DFT results

- zirconium tin sulfide (ZrSn₂S₆) (space group C2/m): GLLB-SC electron effective mass m* 0.82 m_0
- yttrium scandium indium nitride (YSc₂In₃N₆) (space group C2): DFT (PBEsol) electron effective mass m* 0.20 m_0
- Pb₂SSe (space group P4/nmm), -0.75% (001) biaxial strain: WC (remark: doubtful: the gap is so narrow that the bands may be inverted) electron effective mass m* 0.11 m_0
- β-Si₃N₄ (space group P6₃/m), -1.5% strain along [0001], no Poisson relaxation: DFT (LDA) (remark: doubtful) electron effective mass m* 0.68 m_0; vs experimental value: Si3N4 (amorphous): electron mass 0.5 m_e (film, approximate value)
- tantalum niobium oxide (TaNbO₅) (space group Pm), +2% uniaxial deformation along [100]: rev-vdW-DF2 (remark: doubtful) electron effective mass m* 0.72 m_0
- HO (space group P4₁2₁2): r²SCAN+D3(BJ) (remark: doubtful) electron effective mass m* 2.27 m_0
- rubidium lithium oxide (Rb₃LiO₂) (space group Pn3̄m): DFT (LDA) electron effective mass m* 0.38 m_0
- cesium bismuth tantalum chloride (Cs₄BiTaCl₁₂) (space group R3̄m), +0.5% (0001) biaxial strain: WC (remark: doubtful) electron effective mass m* 4.32 m_0